Computed values

Calculations on LiF (100) on top of InGaN₂ (010) [wurtzite (10-10)], lattice match 2 with r2SCAN+rVV10 with HSE06 band edges yield a valence offset (film less substrate) of -4.57 eV and a conduction offset (film less substrate) of 5.68 eV.
Calculations on ZnSe (110) on top of InS (010) with r2SCAN+rVV10 with HSE06 band edges yield a valence offset (film less substrate) of -0.189 eV and a conduction offset (film less substrate) of 0.265 eV.
Calculations on NaMgF₃ (001) on top of LaFeO₃ (100) with r2SCAN+rVV10 with HSE06 band edges yield a valence offset (film less substrate) of -3.92 eV and a conduction offset (film less substrate) of 2.03 eV.
Calculations on SrHfO₃ (010) on top of Ba₂CaWO₆ (001) with r2SCAN+rVV10 with HSE06 band edges yield a valence offset (film less substrate) of 0.0924 eV and a conduction offset (film less substrate) of 1.59 eV.
With r2SCAN+rVV10 with HSE06 band edges, we obtain for AgScO₂ (0001) on top of Bi₂MoO₆ (100) a valence offset (film less substrate) of 1.55 eV and a conduction offset (film less substrate) of 2.03 eV.
Calculations on ThO₂ (110) on top of GaP (110) with r2SCAN+rVV10 with HSE06 band edges yield a valence offset (film less substrate) of -3.19 eV and a conduction offset (film less substrate) of 0.626 eV.
Calculations on InGaAs₂ (001) [zincblende (100)] on top of BaMoO₄ (001) with r2SCAN+rVV10 with HSE06 band edges yield a valence offset (film less substrate) of 4.59 eV and a conduction offset (film less substrate) of -0.380 eV.
With r2SCAN+rVV10 with HSE06 band edges, we obtain for BeTe (100) on top of ZnTe (110) a valence offset (film less substrate) of 0.531 eV and a conduction offset (film less substrate) of 0.881 eV.